{"formula": "InAlP2", "sg": "P-4m2", "case": "Be on In's site", "xc": "DD-RSH-CAM", "distance from the Be atom to its nearest neighbour, P (charge -1) [Å]": 2.25, "displacement of the Be atom from the lattice site (charge -1) [Å]": 0.01}